## TiSe (Pnma), -0.8% uniaxial strain along [001]
GGA-PBEsol results
average DOS within approximately ±0.2 eV of the Fermi level: 0.543 states/eV per atom
strain-induced change in total energy: 0.387 meV atom⁻¹
σ<sub>uniaxial</sub> (tensile > 0): -0.884 GPa

## WAlO<sub>4</sub> (Cmmm)
PET-MAD-S 1.6 (machine-learned potential) results
energy difference ΔE with respect to the P21/c ordered configuration: -106.6 meV atom⁻¹

## CoMoAs2 (P63/mmc)
r²SCAN results
stiffness matrix element C33: 338.5 GPa
stiffness matrix element C44: 141.8 GPa
Poisson's ratio from the Hill-averaged bulk and shear moduli: 0.263
isotropic aggregate V<sub>P</sub>: 6.157 km s⁻¹
polycrystalline transverse sound velocity: 3.493 km s⁻¹
Debye temperature from elastic constants: 470.7 K

## MgTi2TaO6 (R3), +1.6% biaxial strain in the (0001) plane
GGA-PBEsol results
cell volume per atom: 10.7 Å3/atom

## YBr<sub>3</sub> (Pmmn)
r²SCAN results
cell volume per atom: 34.9 Å3/atom

## Ca2TiSnPN3 (Pm), -1.2% biaxial strain in the (001) plane
BLYP results
average DOS within approximately ±0.2 eV of the Fermi level: 0.056 states/eV per atom

## Ag2SiSeTe2 (Cmc21), +0.8% biaxial strain in the (100) plane
PET-OMat-S+D3(BJ) (machine-learned potential) results
strain-induced change in total energy: 0.472 meV atom⁻¹
half-trace of the in-plane stress tensor (compression negative): 0.343 GPa

## Ti<sub>4</sub>CrS<sub>4</sub> (I4/m)
PBEsol+DMFT results
calculated VBM–CBM gap: 0.00 eV

## Sc<sub>3</sub>AsS (P2<sub>1</sub>/m)
r²SCAN results
cell volume per atom: 20.4 Å3/atom

## InMn<sub>2</sub>Rh<sub>3</sub> (P4/mmm), uniaxially strained by +1.6% along [001]
PBEsol+DMFT results
calculated VBM–CBM gap: 0.00 eV

## SrCaFeGeO6 (P4/nmm)
WC results
net magnetization: 0.36 μB/atom

## Cs<sub>2</sub>MgGe (Cmcm), at the lattice parameters of Cs<sub>2</sub>MgPb
r²SCAN results
Debye temperature from elastic constants: 84.89 K